Simulation summary

With r2SCAN on r2SCAN+rVV10 geometries, we obtain for a free-standing (-111) film of 6 cation layers cut from monoclinic (P21/c) HfO2 (bare, doped with 2 Al for Hf and 1 O vacancy per 44 Å² cell, dopants in the middle layers) (remark: not checked against measurements) a solution energy relative to corundum and monoclinic HfO2 of 1.524 eV per Al and an abs. change in face-to-face E_vac offset (doped vs. undoped) of 0.06 eV.